DFT results

## La4Sc in I4/mmm, (110) surface plane, 7.7 Å thick
PBEsol results
D(E) averaged from about 0.2 eV below to about 0.2 eV above E_F: 1.772 states/eV per atom

## Ti2WAl in P4/mmm, (110) surface, 4.6 Å film
rMS-RPBEl results
D(E) averaged from about 0.2 eV below to about 0.2 eV above E_F: 1.166 states/eV per atom

## PdZn8 in I4/mmm, (110) surface plane, 11.5 Å thick
r²SCAN results
D(E) averaged from about 0.2 eV below to about 0.2 eV above E_F: 0.276 states/eV per atom

## CoCrP2 in P2_1/m, (001) surface plane, 17.3 Å thick
LDA results
D(E) averaged from about 0.2 eV below to about 0.2 eV above E_F: 0.781 states/eV per atom

## CaRuBN in P4/nmm, (100) surface plane, 3.6 Å thick
HSE06 results
D(E) averaged from about 0.2 eV below to about 0.2 eV above E_F: 0.536 states/eV per atom

## VW3Cr4 in P4/mmm
HSE06 results
D(E) averaged from about 0.2 eV below to about 0.2 eV above E_F: 0.473 states/eV per atom

## Zn7Al in I4/mmm, (100) surface plane, 9.7 Å thick
HSE06 results
D(E) averaged from about 0.2 eV below to about 0.2 eV above E_F: 0.306 states/eV per atom

## MoFe2Al in Fm-3m, (110) surface plane, 8.2 Å thick
r²SCAN results
remark: not the ground state; doubtful
D(E) averaged from about 0.2 eV below to about 0.2 eV above E_F: 0.935 states/eV per atom
spin polarization near E_F: -16.85 %
largest on-site spin moment: 2.008 μ_B

## MnAl4 in I4/m, (110) surface plane, 4.4 Å thick
PBEsol+SOC results
D(E) averaged from about 0.2 eV below to about 0.2 eV above E_F: 0.507 states/eV per atom
largest on-site spin moment: 2.230 μ_B
maximum on-site orbital magnetic moment (absolute value): 0.020 μ_B

## SrLa2Ag in P4mm, (110) surface, 10.6 Å film
v2-sregTM results
D(E) averaged from about 0.2 eV below to about 0.2 eV above E_F: 1.202 states/eV per atom

## Ba3Pb5 in Cmcm, (100) surface plane, 11.1 Å thick
r²SCAN results
D(E) averaged from about 0.2 eV below to about 0.2 eV above E_F: 0.508 states/eV per atom

## CaAg2Ge2 in I4/mmm, (100) surface plane, 8.6 Å thick
PBEsol results
remark: doubtful
D(E) averaged from about 0.2 eV below to about 0.2 eV above E_F: 0.477 states/eV per atom